{"compound": "tetragonal Mg2SiO4 (magnesium orthosilicate)", "space_group": "I4/mmm", "method": "MACE-MPA-0 (machine-learned potential)", "elastic constant C11 [GPa]": 298.7, "elastic constant C12 [GPa]": 117.7, "elastic constant C13 [GPa]": 137.5, "elastic constant C33 [GPa]": 314.0, "elastic constant C44 [GPa]": -144.2}
{"compound": "rhombohedral LaAsO3", "space_group": "R3m", "system": "in the LuAsO3 lattice", "method": "MACE-MPA-0 (machine-learned potential)", "elastic constant C11 [GPa]": 151.8, "elastic constant C12 [GPa]": 256.0, "elastic constant C13 [GPa]": 109.1, "elastic constant C33 [GPa]": 22.73, "elastic constant C44 [GPa]": -14.60}
{"compound": "tetragonal BiYO4", "space_group": "I41/amd", "method": "PBEsol", "remark": "doubtful: the cell is unstable against strain in DFT", "elastic constant C11 [GPa]": 187.4, "elastic constant C12 [GPa]": 50.00, "elastic constant C13 [GPa]": 87.88, "elastic constant C33 [GPa]": 276.0, "elastic constant C44 [GPa]": 45.09}
{"compound": "tetragonal Ga4SrGe3", "space_group": "P4/mmm", "method": "MACE-MPA-0 (machine-learned potential)", "remark": "doubtful: it relaxed to a cell whose proportions differ from the given one's by over 8%", "elastic constant C11 [GPa]": 42.44, "elastic constant C12 [GPa]": 24.80, "elastic constant C13 [GPa]": 38.48, "elastic constant C33 [GPa]": 69.49, "elastic constant C44 [GPa]": -35.85}
{"compound": "tetragonal Nb8Si", "space_group": "I4/mmm", "method": "PBEsol", "remark": "doubtful: the cell is unstable against strain in DFT", "elastic constant C11 [GPa]": 193.8, "elastic constant C12 [GPa]": 228.0, "elastic constant C13 [GPa]": 142.2, "elastic constant C33 [GPa]": 254.5, "elastic constant C44 [GPa]": 53.88}
{"compound": "hexagonal WLiRbO4", "space_group": "P63", "method": "HSE06", "remark": "doubtful: the cell is unstable against strain in DFT", "elastic constant C11 [GPa]": 37.16, "elastic constant C12 [GPa]": 12.92, "elastic constant C13 [GPa]": 12.19, "elastic constant C33 [GPa]": 52.85, "elastic constant C44 [GPa]": -15.30}
{"compound": "cubic SnPd3", "space_group": "Fm-3m", "method": "r2SCAN", "remark": "doubtful: the cell is unstable against strain in DFT", "elastic constant C11 [GPa]": 156.3, "elastic constant C12 [GPa]": 173.7, "elastic constant C44 [GPa]": 80.10}
{"compound": "Na2AlBSe4", "space_group": "I-4", "method": "SevenNet-l3i5 (machine-learned potential)", "elastic constant C11 [GPa]": 68.92, "elastic constant C12 [GPa]": 26.69, "elastic constant C13 [GPa]": 30.46, "elastic constant C33 [GPa]": 33.56, "elastic constant C44 [GPa]": 18.24}
{"compound": "Y3Co7Ir2", "space_group": "R-3m", "method": "PBEsol", "remark": "doubtful: the cell is unstable against strain in DFT", "elastic constant C11 [GPa]": 145.0, "elastic constant C12 [GPa]": 198.9, "elastic constant C13 [GPa]": 104.7, "elastic constant C33 [GPa]": 282.2, "elastic constant C44 [GPa]": 37.57}
{"compound": "Ba2OsBiO6", "space_group": "R-3", "method": "PBEsol", "remark": "doubtful: the cell is unstable against strain in DFT", "elastic constant C11 [GPa]": 168.4, "elastic constant C12 [GPa]": 153.9, "elastic constant C13 [GPa]": 104.9, "elastic constant C33 [GPa]": 181.4, "elastic constant C44 [GPa]": 18.01}
{"compound": "cubic BiAuNi2", "space_group": "F-43m", "method": "MACE-MPA-0 (machine-learned potential)", "elastic constant C11 [GPa]": 95.27, "elastic constant C12 [GPa]": 115.1, "elastic constant C44 [GPa]": -5.68}
{"compound": "rhombohedral Pt2NiCo2", "space_group": "R3m", "method": "PET-OMat-S (machine-learned potential)", "remark": "doubtful: the cell is unstable against strain in DFT", "elastic constant C11 [GPa]": 299.3, "elastic constant C12 [GPa]": 159.6, "elastic constant C13 [GPa]": 119.7, "elastic constant C33 [GPa]": 345.9, "elastic constant C44 [GPa]": -0.10}
{"compound": "rhombohedral CuKF6", "space_group": "R-3", "method": "LDA", "elastic constant C11 [GPa]": 73.30, "elastic constant C12 [GPa]": 43.97, "elastic constant C13 [GPa]": 24.87, "elastic constant C33 [GPa]": 91.12, "elastic constant C44 [GPa]": 3.41}
{"compound": "Sn2TiO4", "space_group": "P42/mbc", "method": "r2SCAN", "remark": "doubtful: the cell is unstable against strain in DFT", "elastic constant C11 [GPa]": 84.65, "elastic constant C12 [GPa]": 84.52, "elastic constant C13 [GPa]": 37.08, "elastic constant C33 [GPa]": 188.0, "elastic constant C44 [GPa]": 23.34}
{"compound": "tetragonal Bi2S2Te", "space_group": "I4/mmm", "method": "SevenNet-0 (machine-learned potential)", "remark": "doubtful: the cell is unstable against strain in DFT", "elastic constant C11 [GPa]": 63.04, "elastic constant C12 [GPa]": 56.63, "elastic constant C13 [GPa]": 35.89, "elastic constant C33 [GPa]": 85.87, "elastic constant C44 [GPa]": -3.86}
{"compound": "tetragonal SnNiPd", "space_group": "P4/nmm", "method": "PBEsol", "remark": "doubtful: the cell is unstable against strain in DFT", "elastic constant C11 [GPa]": 176.1, "elastic constant C12 [GPa]": 137.4, "elastic constant C13 [GPa]": 131.4, "elastic constant C33 [GPa]": 225.1, "elastic constant C44 [GPa]": -55.99}